Simulation summary

Formula & Method & Remark & Result \\
\hline
WTe2 on phosphorene & HSE06 with r2SCAN's spin-orbit shift & - & computed energy gap of phosphorene 1.55 eV; computed energy gap of WTe$_{2}$ 1.14 eV \\
orthorhombic bismuth metasilicate (110)/tetragonal copper indium sulfide (110) junction & r2SCAN+rVV10 & - & interface separation energy 1.05 J m-2; minimum interfacial distance 2.10 Å; interface dipole potential -1.74 eV \\
β-Ga$_{2}$O$_{3}$/β-AlGaO$_{3}$ heterojunction, (010) orientation, at the in-plane lattice constant of β-AlGaO$_{3}$ & a dielectric-dependent hybrid + spin-orbit coupling & this method failed a lab check: barrier for holes & band offset VBM(β-Ga$_{2}$O$_{3}$) − VBM(β-AlGaO$_{3}$) 0.0182 eV \\
orthorhombic Ba$_{3}$P$_{4}$ (010)/rhombohedral strontium nitride bromide (10-14) junction & r2SCAN+rVV10 & - & interface separation energy 0.455 J m-2; minimum interfacial distance 2.79 Å; interface dipole potential 0.256 eV \\